DFT results

We ran HSE06 (partly with r²SCAN force constants) + T-matrix on Se replacing C (SeC) in zincblende SiC (q = +2) (remark: not checked against measurements; the defect's scattering is probably a little low; a weak resonance can come from the cell's size) and found that its phonon-scattering resonance frequency f$_{res}$ is 5.3 THz.

When the gas-phase dissociation Si(nPr)F3 → SiF3 + nPr is calculated with CCSD(T)//ωB97X-D3(BJ) (remark: not checked against measurements), the dissociation energy at 0 K is 4.23 eV.

When an O atom (bonded to 1 In, 1 Ga and 2 Zn; 3.03 Å from the defect) at an O vacancy (charge 0; the missing O was bonded to 1 In and 3 Zn; nearest metals Zn at 1.6 Å, Zn at 1.8 Å, In at 1.9 Å, Zn at 2.5 Å and Ga at 3.3 Å) in a-InGaZnO$_{4}$ is calculated with DFT (r2SCAN) (remark: not checked against measurements; a learned potential made the glass; with the core hole its sign may differ), the initial-state O 1s core-level binding energy shift relative to the O average in the defect-free film is 0.33 eV and the initial-state O 1s core-level shift (CLS) from the same atom's binding energy in the pristine structure is 0.17 eV.

We ran r²SCAN+rVV10 on La/Ta co-substituted Pca2₁ Hf$_{0.5}$Zr$_{0.5}$O$_{2}$ (La on 6.25% of cation sites, Ta on 6.25% of cation sites) ((001) thin film under -2% epitaxial strain, equal biaxial, one Hf$_{14}$Zr$_{14}$La$_{2}$Ta$_{2}$O$_{64}$ SQS supercell, single-domain, Cartesian 1 along the longest lattice vector of the polar cell, 3 along +P with fluorite as the zero of polarization) (remark: not checked against measurements) and found that its effective thin-film piezoelectric coefficient d$_{33}$,f (substrate-clamped, along the surface normal) is -2.86 pm/V.

When an isolated slab with 6 metal-atom layers built from bulk P21/c Hf$_{0.5}$Zr$_{0.5}$O$_{2}$ in the (001) orientation (Hf and Zr alternating plane by plane, 1 surface O swapped for 2 Cl apiece on each side of a cell of area 27 Å²) is calculated with HSE06 on r²SCAN+rVV10 geometries (remark: not checked against measurements), the surface energy (mean of both faces, relative to the crystal and free HCl and H2O at 0 K) is 0.69 J m-2, the total energy referenced to the monoclinic (P21/c) bulk crystal and isolated HCl and H$_{2}$O at T = 0 K is 191.5 meV per cation, the energy of the parent bulk crystal relative to the bulk monoclinic (P21/c) phase is 0.1 meV per cation, the E(products) − E(reactants) per O replaced by 2 Cl when the clean slab reacts with HCl and liberates H$_{2}$O is -1.410 eV, the abs(E$_{vac}$(top face) − E$_{vac}$(bottom face)) is 0.44 eV and the change in ionization potential relative to the bare film (from the bulk VBM, averaged over both surfaces) is 0.73 eV.

When HfOsSi (space group P$\bar{6}$2m) (DFT-r2SCAN optimised crystal structure) is calculated with LAK, the average carrier speed at the Fermi level is 5.76 ×10⁵ m/s.

When the reaction PH3(g) → PH2* + H* (dissociative adsorption) at the two atoms of one dimer (bare Ge and bare Ge) on clean Si(001)-2×1 capped by two atomic layers of Ge (2.36 nm² surface cell) is calculated with r²SCAN+rVV10, the length of the newly formed P-Ge bond in the product is 2.34 Å and the length of the newly formed H-Ge bond in the product is 1.54 Å.

We ran HSE06-D3(BJ)//r²SCAN+rVV10 on the reaction H* + H* → H2(g) (recombinative desorption) at neighbouring atoms of two dimers in one row (Si-H and Si-H) on H-covered Si(001)-2×1, calculated in a cell of four dimers (1.18 nm² surface cell) (remark: not checked against measurements) and found that its overall reaction energy, products separated is 2.33 eV, its reaction energy ΔE before by-product desorption, products adsorbed is 2.25 eV and its desorption energy of the gaseous product is 0.08 eV.

We ran B3LYP-D4/C-PCM on the first intermediate of Si-N bond cleavage by H$_{3}$PO$_{4}$ in the silicon nitride cluster model Si(NHSiH$_{3}$)F$_{2}$-NHSiH$_{3}$ in water (3 further explicit waters, etchant at 1 mol/L, associative path; at this point: adduct) and found that its internuclear distance of the scissile Si–N bond to the leaving group is 1.717 Å, its interatomic distance between Si and O in the new bond is 1.719 Å and its bond angle between the newly attached and departing groups is 117 degrees.

When the NH$_{3}$-assisted Mo-O hydrolysis step in aqueous etching of MoO$_{3}$ (modeled by the MoO$_{2}$(OH)-OMoO$_{2}$OH cluster) (hydrolytic pathway, 1 M etchant, 3 added explicit waters) is calculated with PBE0-D3(BJ)/SMD//B3LYP-D4 (remark: this method missed its lab check; the change with temperature is unreliable; the metal has fewer neighbors than in many solids, so may react far more easily than its film; the metal may hold too few waters; ωB97M-V's barriers on metals are below measured ones; forms with a further bridge, which can be much lower, were left out), the lg(k/s⁻¹) per bond from Eyring theory at 80 °C and c(etchant) = 1 mol/L is 6.4.

When splitting of chemisorbed AlHI$_{2}$ into adsorbed AlHI and an iodine adatom on Al-terminated Al$_{3}$Ti(110) is calculated with rev-vdW-DF2, the Al-I separation at the saddle point for the dissociating bond is 3.52 Å, the ν‡ (magnitude of the imaginary frequency, fixed slab) is 19 cm^-1, the total net Bader charge of the adsorbed species in the TS geometry is -1.34 e and the zero-point energy correction to the forward activation energy is -0.01 eV.

We ran r²SCAN ΔSCF on an In atom (neighbours O at 2.02, 2.03, 2.09 and 2.16 Å; nearest metal In at 3.23 Å; 2.1 Å from the defect) at an O vacancy (charge +2; the missing O was bonded to 3 In; nearest metals In at 2.1 Å, In at 2.2 Å, In at 2.3 Å, In at 3.2 Å and In at 3.3 Å) in amorphous In-Ga-Zn oxide (In:Ga:Zn = 3:1:1) (remark: not checked against measurements; a learned potential made the glass; without the cell's charged background, about 0.2 eV higher per unit of positive charge) and found that its indium 3d core-level binding energy minus its mean value in the film without defects is 0.42 eV.

We ran transition-state theory on HSE06-D3(BJ)//r²SCAN+rVV10 on the reaction [C2H3O2]* + MoO2Cl2 → Cl* + [C2H3O2]MoO2Cl at a full inhibitor layer of acetic acid (bound by AcOH + OH* → C2H3O2* + H2O; 0.7 per nm²) on SiOCH, modeled as methylated amorphous SiO$_{2}$ with 2.8 Si-CH$_{3}$ and 1.4 OH per nm² (10 Pa gas pressure, 1.45 nm² cell) (remark: not checked against measurements; an unconfirmed saddle; one patch of a glass that a learned potential made; the slab may have a lower form; with estimated vibrations) and found that its log₁₀ of the net reaction rate per surface site (s⁻¹) at 250 °C, side reactions ignored is -7.9, its log₁₀ of the net reaction rate per surface site (s⁻¹) at 400 °C, side reactions ignored is -6.1 and its log₁₀ of the net reaction rate per surface site (s⁻¹) at 550 °C, side reactions ignored is -5.0.

We ran DFT (r2SCAN) on an O atom (bonded to 1 In and 2 Ga; 2.52 Å from the defect) at an O vacancy holding two H (charge 0; as two H on metals; the missing O was bonded to 1 In and 3 Ga; nearest metals Ga at 2.1 Å, Ga at 2.1 Å, In at 2.3 Å, Ga at 2.8 Å and In at 3.5 Å) in amorphous In-Ga oxide (In:Ga = 1:5) (remark: not checked against measurements; a learned potential made the glass; with the core hole its sign may differ) and found that its initial-state O 1s core-level binding energy shift relative to the O average in the defect-free film is 0.18 eV and its initial-state O 1s core-level shift (CLS) from the same atom's binding energy in the pristine structure is -0.05 eV.

We ran optB88-vdW//rev-vdW-DF2 on Ti(N(CH3)2)3(NH3)Cp adsorbed on N/Ti-terminated TiN(100) (remark: the same calculation in rev-vdW-DF2 missed its lab check) and found that its formation energy taking Ti(s), CH$_{4}$(g), NH$_{3}$(g) and H$_{2}$(g) as the reference states is 6.95 eV.

When a surface Co atom (bonded to H and 7 Si; 0.5 Å below the adsorbate-free surface's top heavy atom) beside reacted SiH4 (split into SiH3 (on Co) and H (on Co and Si)) on CoSi$_{2}$(111) (bare, Si-Co-Si termination) (coverage 0.91 × 10¹⁴ cm⁻²) is calculated with RPBE ΔSCF on r²SCAN+rVV10 geometries (remark: its lab check passed, but had no case like this; its calibration, in a metal, may not carry over; other products may be lower), the Co 2p3/2 BE (vs. E$_{F}$, one-point calibration to experiment) is 778.49 eV.

We ran rev-vdW-DF2//r²SCAN+rVV10 on the reaction O-H* + HfCl4 → O-HfCl3* + HCl (first ligand exchange) on hydroxylated monoclinic ZrO2(-111), with 2.3 terminal OH, 2.3 bridging OH and 2.3 H2O per nm² (1.33 nm² supercell) (remark: r2SCAN+rVV10 missed its lab check on barriers; a higher saddle may lie on the way; a lower path may exist) and found that its transition state energy E$_{TS}$ referenced to the non-interacting reactants is -1.04 eV and its reverse barrier height measured from the adsorbed product state is 0.86 eV.

We ran DD-r²SCAN on Si replacing N (SiN) in AlN (M$_{tot}$ = 1 μ_B at q = +4, M$_{tot}$ = 2 μ_B at q = +3) (remark: it has rearranged away from the named sites; one charge is never the lowest (negative U); an unsure charge correction) and found that its ΔQ (+4/+3) is 4.69 amu^½ Å and its largest single-atom relaxation between charge states +4 and +3 is 0.73 Å.

When an interstitial N$_{2}$ in amorphous InGaZnO_x (In:Ga:Zn = 1:2:1) (at a site next to a void, relaxing in charge state 0 to molecular N$_{2}$ with one N not bonded to any metal and the other bonded to Zn at 2.46 Å, Fermi level at the CBM, relative to N$_{2}$ gas) is calculated with HISS (remark: a learned potential made the glass; not checked against measurements; without dispersion; one site in one model), the formation energy in charge state 0 is 0.72 eV.

We ran r²SCAN+rVV10 on the reaction Si-C + H2 → Si-H + H-C of one molecule with one Si-C bond in a-SiC:H with 42 at.% H (modeled as Si$_{40}$C$_{44}$H$_{60}$) (at one 1.89 Å bond picked as typical, with the attacked Si bonded to 4 C, and the leaving C to 2 H and 2 Si at angles of 105°, 107° and 115° to the bond, at the transition state) (remark: the glass is a bond-switching model; the highest of 2 saddles) and found that its net charge on the attacked Si by Bader partitioning is 2.69 e, its AIM charge on the departing carbon atom is -1.19 e, its partial charge (Bader) on the attacking H of the molecule is -0.49 e and its Bader charge on the transferred H atom is 0.19 e.

When aqueous-phase [VO$_{2}$Cl(OH)]− (tetrahedral shape, 2S + 1 = 1) is calculated with B3LYP-D4/C-PCM with no outer waters, the highest normal-mode frequency (harmonic) is 3769 cm^-1.

We ran r²SCAN-D4/SMD//B3LYP-D4 on Zr–N bond cleavage in Zr(OH)$_{3}$-NHZr(OH)$_{3}$ (a cluster model of an oxidized zirconium nitride surface) by HF in aqueous solution (3 additional explicit water molecules, 1 M etchant, pathway in which the metal first binds the incoming group) (remark: this method missed its lab check; rough, as its top isn't a saddle; the metal has fewer neighbors than in many solids, so may react far more easily than its film; the metal may hold too few waters; ωB97M-V's barriers on metals are below measured ones; forms with a further bridge, which can be much lower, were left out) and found that its Δ‡G at 25 °C (greatest increase from the reactants or any preceding local minimum) is 46.9 kJ mol⁻¹ and its lg(k/s⁻¹) per bond from Eyring theory at 25 °C and c(etchant) = 1 mol/L is 4.6.

When an In atom (bonded to 6 O; 3.38 Å from the defect) at interstitial H (charge -1; as a hydroxyl; nearest metals In at 2.4 Å, In at 2.5 Å, In at 2.8 Å, In at 2.9 Å and In at 2.9 Å) in non-crystalline In–Ga–Zn oxide with [In]:[Ga]:[Zn] = 4:1:1 is calculated with HSE06 on r²SCAN geometries (remark: such values missed their lab check, which had only other elements; a learned potential made the glass; it may ionize in a larger cell; metals trap two of the electrons, and in HSE06 such forms are almost never as stable as charge +1; includes a lasting rearrangement of the glass; the sign means little, as η is near 1), the indium-115 quadrupolar coupling C_Q is 156 MHz.

When the elementary step NH$_{3}$* → NH$_{2}$* + H* on β-Mo$_{2}$N(001) (Mo/N termination) is calculated with rev-vdW-DF2 (remark: this method missed its lab check; the program warned about an electronic state), the activation energy from the adsorbed reactant is 1.12 eV.

When the initial uptake of tricarbonyl(trimethylenemethane)ruthenium after the inhibitor trimethoxy(propyl)silane (100 Pa; a layer with a one-molecule gap in each cell wherever it stays) on bare Pt(111) versus amorphous SiO2 with 4.1 OH per nm² (precursor at 10 Pa) is calculated with transition-state theory on optB88-vdW//r²SCAN+rVV10 (no better than guessing on published processes) (remark: r2SCAN+rVV10 missed its lab check on sticking probabilities; first steps on ideal surfaces, not a film's selectivity; one patch of a glass that a learned potential made; the reference surface relaxed to a lower form; the slab has a lower form; this approach missed its lab check on selectivity; uptake on Pt(111) is rough), the orders of magnitude by which uptake on Pt(111) is faster than on SiO$_{2}$ at 150 °C is 4.6.

When an isolated Fe⁰–Te⁰ atom pair (lowest-energy state found, classical scattering from the repulsive branch, as a function of c.m. collision energy) is calculated with scalar-relativistic PBE0 (remark: not checked against measurements), the σ$_{MT}$(E = 100 eV) is 4.47 Å², the σ$_{MT}$(E = 300 eV) is 2.81 Å², the σ$_{MT}$(E = 1000 eV) is 1.49 Å² and the σ$_{MT}$(E = 3000 eV) is 0.791 Å².

We ran rev-vdW-DF2 on SiH$_{3}$ adsorbed on the Mo(110) surface precovered with 5.3 × 10^14 Cl atoms/cm² (surface cell area 1.12 nm²) (remark: the layer rearranges into a higher form than its reference, and a lower one may exist) and found that its q$_{ads}$ (Bader) is -0.55 e, its work-function difference between the surface with and without the adsorbate is 0.00 eV and its highest-frequency harmonic mode of the adsorbate is 2156 cm^-1.

When gaseous Sc(vinyl)Cl2⁻ (doublet, rearranged, anion of: dichloro(vinyl)scandium) is calculated with ωB97X-D3(BJ), the minimum interatomic separation between Sc and C is 2.256 Å and the minimum interatomic separation between Sc and Cl is 2.415 Å.

When dissociative ionization of gaseous MoF$_{5}$(NH$_{2}$) into MoF$_{4}$(NH$_{2}$) + F⁺ + 2 e⁻ by electron impact is calculated with PBE0-D3(BJ)//ωB97X-D3(BJ) (remark: not checked against measurements), the thermodynamic threshold energy at 0 K is 20.53 eV.

When the reaction [C4H9S]* + Hf(OiPr)4 → OiPr* + [C4H9S]Hf(OiPr)3 (Hf(OiPr)4 = tetraisopropoxohafnium) at a full inhibitor layer of butanethiol (bound by BuSH → C4H9S* + ½ H2; 6.1 per nm²), less one molecule per cell, on bare copper(111) (10 Pa gas pressure, 1.48 nm² cell) is calculated with transition-state theory on r²SCAN+rVV10 (remark: not checked against measurements; a higher saddle may lie on the way; a surface atom is drawn up, over an unknown barrier; an inhibitor lifts off the surface, over an unknown barrier; from a constrained structure, not a true saddle; the true top may be higher; with estimated vibrations), the log10 of the prefactor of the reaction from the adsorbed state in s⁻¹ at 250 °C is 11.9 and the log10 of the surface reaction rate constant relative to the adsorbed state, k in s⁻¹, T = 250 °C is -18.2.

We ran DFT (r2SCAN) on an additional H atom in a-Ti$_{35}$Si$_{22}$N$_{43}$ (in one cell, at the highest saddle of the easiest endless path, with nearby atoms N 1.41, Ti 1.82, Ti 2.19 Å away) (remark: a learned potential made the glass) and found that its imaginary vibrational frequency of H in the fixed host (lowest of three modes) is 1058 cm⁻¹, its frozen-host H vibrational frequency ν$_{2}$ (second of three in ascending order) is 698 cm^-1 and its highest of the three H vibrational frequencies with host atoms fixed is 1309 cm^-1.

When glide on (0001) with slip vector 1/3[2$\bar{1}$$\bar{1}$0] in InN (space group P6$_{3}$mc) (slip between the widely spaced atomic planes (shuffle)) is calculated with PBEsol on r²SCAN geometries (remark: not checked against measurements), the γ$_{us}$ (normal relaxation only) is 1411 mJ/m².